Computed values

Calculations on CsZnTl4 (Cmcm) with RPBE (remark: relaxed again to a c axis 16% longer than its try's) yield a ΔE_ads(CO) at the RPBE level of -0.10 eV. With RPBE, we obtain for Ta4Nb2W3 (P-3m1) a ΔE_ads(CO) at the RPBE level of -2.029 eV. With RPBE, we obtain for wurtzite InSb (P63mc) (remark: relaxed again to a volume 9% larger than its try's) a ΔE_ads(CO) at the RPBE level of -0.03 eV, a ΔE_ads(COOH) at the RPBE level of 0.65 eV and a ΔE_CO* − ΔE_COOH* calculated with RPBE of -0.68 eV. With RPBE, we obtain for the (210) surface of AuIn (Pnma) a ΔE_ads(CO) at the RPBE level of 0.00 eV, a ΔE_ads(COOH) at the RPBE level of 0.25 eV and a ΔE_CO* − ΔE_COOH* calculated with RPBE of -0.26 eV. With RPBE, we obtain for MoRu2(001) surface (Cmcm) (slab: large) a ΔE_ads(CO) at the RPBE level of -1.64 eV. With RPBE, we obtain for ScPtCu2(111) surface (P4/mmm) (slab: large) a ΔE_ads(CO) at the RPBE level of -0.73 eV. With RPBE, we obtain for Ti3ZnB4(0001) surface (P-6m2) (slab: large) a ΔE_ads(CO) at the RPBE level of -2.768 eV. Calculations on FeNi9Ga2(113) surface (P4/mmm) with RPBE yield a ΔE_ads(CO) at the RPBE level of -1.73 eV.